Computed values

formula; space group; functional; remark; highest Γ-point phonon frequency [1/cm]
AlGa2Zr; #123; DFT (PBEsol); without LO-TO splitting; 294